formula	space group	case	functional	remark	result
LiSrSb	P4/nmm	-	SOGGA	-	formation energy from the elements -0.93 eV atom⁻¹
Ba2GaAl	#160	-	LDA	doubtful	DOS within ~0.2 eV of E_F 0.731 states/eV per atom; mean carrier speed at the Fermi energy 2.376 10⁵ m/s
NaPt3B	#191	-	HSE06	-	formation energy from the elements -0.54 eV atom⁻¹
ScBi2SbS6	#1	+1.2% [001] uniaxial strain	PBEsol	-	elastic strain energy 0.524 meV per atom; σ (uniaxial, tension positive) 0.553 GPa
LaPdP	#109	-	r2SCAN	-	DOS within ~0.2 eV of E_F 0.350 states/eV per atom
Y2Fe2Ga	#71	same cell size and shape as Y2Ru2Ga	r2SCAN	-	mean NN distance 2.689 Å; avg. NN distance at the Fe site (10 neighbors) 2.880 Å
CaPdAg	#74	same cell size and shape as CaPdCu	r2SCAN	-	mean NN distance 2.753 Å; avg. NN distance at the Ag site (6 neighbors) 2.621 Å
CrFe4Ni	F-43m	-	HSEsol	-	DOS within ~0.2 eV of E_F 0.225 states/eV per atom; spin polarisation of the electronic states near the Fermi level 16.40 %; largest on-site spin moment 3.687 μ_B
CaPd2Sn	R-3m	-	HSE06	-	lowest optical-branch frequency at the BZ center (negative for an imaginary mode) 81.98 cm-1
Co2Al3	#139	-	RPA@PBEsol	doubtful: it includes the strain energy of another functional's geometry	formation energy from the elements -0.41 eV atom⁻¹
LaCoP	#109	biaxially strained by +1.6% in the (001) plane	WC	-	calculated band gap 0.00 eV
half-Heusler titanium cobalt antimonide	-	-3% strain along [110], no Poisson relaxation	r2SCAN-L	-	calculated band gap 1.01 eV
TiSi2C3	#44	-	HSE06	-	calculated band gap 1.84 eV
Ta2NbW3C3	#156	-	PBEsol	-	lowest optical-branch frequency at the BZ center (negative for an imaginary mode) 61.11 cm-1; ρ_ab (phonon-limited, 300 K) 12.12 uOhm cm; c-axis electron-phonon resistivity at 300 K 10.96 uOhm cm; λ_e-ph 0.329; electronic mean free path ℓ at 300 K 10.07 nm
SrCd2N2	#164	-	SevenNet-0 (machine-learned potential)	-	C44 40.89 GPa; isotropic Poisson ratio (VRH) 0.293; longitudinal sound velocity v_l (polycrystalline) 4.269 km s⁻¹; isotropic aggregate V_S 2.309 km s⁻¹; θ_D from elastic constants 298.7 K
half-Heusler TaIrSn	-	-	PBEsol	-	bulk modulus B 198 GPa
Ga4BAs5	#160	-	r2SCAN+D4	doubtful: the gap is so narrow that the bands may be inverted	m_e* 0.09 m_0
Zr3Pd2PtZn3In3	#44	-	PBEsol	-	DOS within ~0.4 eV of E_F 0.369 states/eV per atom; maximum zone-centre phonon frequency ω_max of the modelled cell 205.5 cm-1; mixing energy relative to ZrPtZnIn and ZrPdZnIn in the F-43m structure -1.352 meV per atom
LuHfGe4	#6	-	PET-OMAD-S (machine-learned potential)	without LO-TO splitting	highest Γ-point phonon frequency 235 cm-1
IrSnTe4	#12	-	PBEsol	-	DOS within ~0.2 eV of E_F 0.405 states/eV per atom; polycrystalline shear modulus in the Voigt-Reuss-Hill approximation 23.51 GPa; Young's modulus E in the Hill approximation 61.19 GPa; isotropic Poisson ratio (VRH) 0.301; longitudinal sound velocity v_l (polycrystalline) 3.143 km s⁻¹; isotropic aggregate V_S 1.675 km s⁻¹
AgCuPS4	#82	biaxially strained by -3% in the (001) plane	HSE06	-	DOS within ~0.2 eV of E_F 0.594 states/eV per atom; elastic strain energy 4.999 meV per atom; mean biaxial stress (tension positive) -1.133 GPa
Ga2AlNAs2	#119	-	SOGGA11	-	bulk modulus B 97 GPa
Mg2Y2LuIn	P-3m1	+1.5% biaxial strain in the (0001) plane, other dimensions held	r2SCAN	-	lowest optical-branch frequency at the BZ center (negative for an imaginary mode) 73.78 cm-1
Sc2Pd3In2	R-3m	-	r2SCAN	-	ρ_ab (phonon-limited, 300 K) 34.29 uOhm cm; c-axis electron-phonon resistivity at 300 K 15.90 uOhm cm; λ_e-ph 0.247; electronic mean free path ℓ at 300 K 11.36 nm
NbRh3Ga2	P4/mmm	on the lattice of VRh3Ga2	r2SCAN	-	DOS within ~0.2 eV of E_F 0.295 states/eV per atom
Hf3S5Te	#157	-	HSE06	-	calculated direct gap E_g,dir 2.009 eV
CdHfZn4	#191	-	PBEsol	-	lowest optical-branch frequency at the BZ center (negative for an imaginary mode) 83.86 cm-1; ρ_ab (phonon-limited, 300 K) 13.56 uOhm cm; c-axis electron-phonon resistivity at 300 K 9.695 uOhm cm; λ_e-ph 0.314; electronic mean free path ℓ at 300 K 11.15 nm
InAl3P2Sb2	#160	biaxially strained by +1% in the (0001) plane	HSE06	-	lowest optical-branch frequency at the BZ center (negative for an imaginary mode) 46.18 cm-1
AlBAs2	P-4m2	+1.6% uniaxial strain along [001], other dimensions held	LDA	-	calculated direct gap E_g,dir 0.613 eV
MnInNO	#26	-	r2SCAN	not the ground state	formation energy from the elements -0.89 eV atom⁻¹
Hf2Cr3Mn	#166	+3.6% [11-20] uniaxial strain	r2SCAN	without LO-TO splitting	highest Γ-point phonon frequency 343 cm-1
Zr2Se	#63	-	r2SCAN	-	DOS within ~0.4 eV of E_F 0.557 states/eV per atom; maximum zone-centre phonon frequency ω_max of the modelled cell 243.5 cm-1